Computed values

transition-state theory on r2SCAN+rVV10 gives bis(cyclopentadienyl)dihydridomolybdenum adsorbed on a full inhibitor layer of (dimethylamino)trimethylsilane (bound by SiMe3(NMe2) + H* → SiC3H9* + C2H7N; 2.8 per nm²) on amorphous SiO2 with 4.1 OH per nm² (1.45 nm² cell, gas at 10 Pa) (remark: not checked against measurements; one patch of a glass that a learned potential made; the slab has a lower form; with estimated vibrations) a log10 of the equilibrium fractional coverage by the intact molecule, ignoring reactions (250 °C) of -8.3.